Calculated properties

HSE06 gives Si on Al's site next to a vacancy of O in alpha-Al2O3 (R-3c) (remark: Si_Al–v_O can rearrange into a lower defect) a binding energy (positive if bound) for p-type limit, E$_F$ = E$_v$ of -0.81 eV, a binding energy (positive if bound) for E$_F$ = E$_v$ + E$_g$/2 of 0.25 eV and a binding energy (positive if bound) for neutral defects of 1.40 eV.
r2SCAN+rVV10 gives a (001) slab of Cd$_4$Te$_3$S (Pmm2) (top layer half a plane of Cd, then TeS, from the bulk band edges) an electron affinity of 4.39 eV.
r2SCAN with HSE06 band edges predicts that a Si-for-Ga substitution (SiGa) in RbGaCr$_2$O$_8$ (C2/m) (remark: further charges may be stable) has a (1+/0) donor level above the valence band of 2.52 eV and a (1+/0) donor level below the conduction band of 1.24 eV.
r2SCAN with HSE06 band edges gives an Yb-for-In substitution (YbIn) in monoclinic indium niobate (under the most favorable growth conditions for the defect) an E$_{form}$ (E$_F$ at midgap) of 0.28 eV.
r2SCAN+rVV10 gives the (01-18) surface of SiAsSe3 (R-3) (ending in Se over Se, As (out of SiAs), Si (out of SiAs), Se, Se and Se) a computed surface band gap of 1.26 eV.
r²SCAN predicts that the (100) surface of RbBF4 (Pnma) (ending in F (out of 3 F) over B, 2 F (out of 3 F) and F) has a surface formation energy of 0.24 J/m2.
r²SCAN gives a (001) slab of LaMnIrSi$_2$ (I$\bar{4}$m2) (top layer half a plane of La, then Si) a μ$_{loc}$ (topmost Mn atoms) of 3.22 μ_B.
r2SCAN+rVV10 predicts that Pd$_2$PtTe$_6$ (C2/m) has an energy of exfoliation of 25.2 meV Å⁻², an energy per atom required to isolate a layer from the bulk of 114 meV per atom and an exfoliation energy from a more stable stacking of 34.1 meV Å⁻².
r²SCAN predicts that the (310) surface plane of B₂ErNi₂ (No. 15) (outermost layer NiB₂, subsurface Er) has a scalar surface stress ½ Tr f (positive if tensile) of 1.9 N/m.
r2SCAN with HSE06 band edges predicts that the O vacancy (VO) in B1 barium monoxide (remark: further charges may be stable) has an emission FWHM at 300 K for hole capture in charge state +1 of 0.44 eV.
HSE06 gives a random substitutional alloy of CuIn$_{0.5}$Al$_{0.5}$Te$_2$ (I$\bar{4}$2d) a computed band gap in the presence of spin-orbit coupling of 1.39 eV and a computed band-gap bowing of 0.34 eV.
HSE06 gives a Si-for-P substitution (SiP) in SrCaP$_2$ (P$\bar{6}$2m) (atomic position 2e: 0, 0, 0.19) a (1+/0) donor level above the valence band of 0.14 eV, a (1+/0) donor level below the conduction band of 0.99 eV, a (0/1-) acceptor level above the valence band of 0.60 eV and a (0/1-) acceptor level below the conduction band of 0.54 eV.